First-principles data

formula; symmetry; case; method; remark; electron effective mass [electron masses]; measured
GeSi5N8; Pm, No. 6; under biaxial strain of +1.6% in the (010) plane; GFN1-xTB (tight binding); -; 0.90; -
Sc2CdS4; I-4, No. 82; -; LDA; -; 1.20; -
GaBi2ScO6; R-3, No. 148; under biaxial strain of -2% in the (0001) plane; r²SCAN; -; 0.44; -
Al7InN8; P3m1, No. 156; keeping the GaAl7N8 lattice; MS2; -; 0.54; -
Al3Ga2Sb5; Cm, No. 8; -4.5% biaxial strain parallel to (001), zero out-of-plane strain; GGA-PBE; -; 0.15; -
Zr2Al2O7; C2/m, No. 12; pressure: 8 GPa; GGA-PBEsol; -; 1.00; -
Pb2NaTlI6; P4/mmm, No. 123; -; GGA-PBE; -; 0.15; -
Al4PAs3; P3m1; -; r²SCAN; -; 0.36; -
yavapaiite-type BaGeP2O8; -; -; GGA-PBE; -; 0.65; -
Ta2Nb4O15; Cm; -; r²SCAN; doubtful; 1.31; -
Cd3SeTe2; Imm2, No. 44; -; WC; -; 0.05; -
ZnMg3Si4P8; P1, No. 1; -; GGA-PBEsol; -; 0.32; -
ZnMgGe2O6; R3, No. 146; -; GGA-PBEsol; -; 0.28; -
La2CaSe4; I-42d, No. 122; keeping the CaLa2S4 lattice; r²SCAN; -; 0.45; -
KScZr2O6; Amm2; -; GGA-PBEsol; -; 1.48; -
γ-Si3N4; Fd-3m; +0.8% biaxial strain in the (110) plane; GGA-PBEsol; -; 0.38; Si3N4 (amorphous): electron mass = 0.5 m_e (film, approximate value)